Simulation summary

| Compound | Space group | Functional | Lattice constant a [Å] | Cell length c [Å] | Crystallographic density Dx [g/cm³] | Average distance from each atom to its closest neighbor [Å] | Average distance from Ti to its 6 nearest neighbors [Å] |
|---|---|---|---|---|---|---|---|
| TiVO3 | R3c | GGA-PBE | 5.001 | 14.20 | 4.756 | 1.986 | 2.036 |